Simulation summary

Crystal, Space group, System, Method, Ionization potential [eV]
Ta2N3F (001), C2/m, -, r2SCAN, 7.89
LaYScAlO6, Pc, (010) surface, r2SCAN, 5.85
CdIn2GeN4 (110), Pmn21, -, r2SCAN, 5.25
Ca2Mg2Hf3ZrO12 (100), P41, -, r2SCAN, 5.10